Calculated properties

| Formula | Functional | Remark | Energy at the lower step edge relative to the terrace [eV] |
|---|---|---|---|
| single Cu adatom at a densely packed step edge of Ni(100) | RPBE | - | -0.323 |
| single Nb adatom at a densely packed step edge of Mo(110) | r2SCAN+rVV10 | the slab's magnetism may be an artefact | -0.857 |